Calculated properties

Within PET-OMat-S (machine-learned potential), tetragonal V-W-Ir compound V4WIr5 (P4/mmm) is found to have a lowest ω_opt(Γ) (< 0 if imaginary) of 49.45 1/cm.
the monoclinic Mg6SSe5 (010) surface (C2/m) (t_film = 5.7 Å) was studied in HSEsol, where its VBM depth below vacuum equals 5.10 eV.
Within HISS, the monoclinic Co-Pd-Ni compound Co3PdNi6 (010) surface (P21/m) (t_film = 7.0 Å) (remark: doubtful: it includes the strain energy of another functional's geometry) is found to have a surface energy γ of 1.06 J/m².
An Al substitutional on Hg in tetragonal Ag2HgI4 (silver tetraiodomercurate(II)) (P-42m) (1-in-4 replacement) was studied in HSE06, where its ΔE_sub equals 0.02 eV.
A Co substitutional on Nb in WC-type niobium mononitride (P-6m2) (1-in-18 replacement) was studied in MACE-MPA-0 (machine-learned potential), where its ΔE_sub equals 3.09 eV.
A neutral Cd vacancy (site 1 of 4) in Cd4ZnS4Te (Cm) (30-atom cell, from the pure elements) was studied in r2SCAN, where its E_f equals 3.14 eV.
A Na substitutional on Zr in monoclinic ZrGeO4 (zirconium orthogermanate) (C2/c) (1-in-4 replacement) was studied in MS2, where its total spin moment per cell equals 3 Bohr magnetons and its largest single-site spin moment (m_max) equals 0.554 Bohr magnetons.
Within HSE06+D3(BJ), an atomically thin sheet of trigonal HfTi2Te6 (hafnium titanium telluride) (P-31m) (1 monolayer) (remark: doubtful) is found to have an electronic density of states near the Fermi level (within about 0.2 eV) of 0.310 states/eV per atom.
A neutral vacant K site (8-fold site) in monoclinic NaK2BP2 (C2/m) (periodic cell with 36 atoms) was studied in r2SCAN, where its calculated widest band gap in the vicinity of the Fermi level equals 2.221 eV and its calculated E_LUMO − E_HOMO equals 0.000 eV.
Within AM05, the (110) surface plane of orthorhombic Ni5Ge (nickel germanide) (Cmme) (t_film = 6.0 Å) is found to have an electronic density of states near the Fermi level (within about 0.2 eV) of 1.578 states/eV per atom, a spin polarization near the Fermi level of -51.91 % and a largest single-site spin moment (m_max) of 0.445 Bohr magnetons.
Within r2SCAN, a C substitutional on Zn in wurtzite zinc(II) sulfide (P63mc) (1-in-24 replacement) is found to have a lattice constant a of 3.753 Å, a c lattice constant of 6.334 Å, a mean dopant–neighbour distance over the 4 closest atoms of 2.108 Å and a relative change in volume per atom of -1.370 %.
The (11-20) surface plane of rhombohedral Tl2MnSnCl6 (thallium manganese tin chloride) (R-3) (t_film = 3.7 Å) was studied in HSE12 (remark: not the ground state; doubtful: the result may have an error that comes from the set-up or the analysis), where its largest single-site spin moment (m_max) equals 4.500 Bohr magnetons.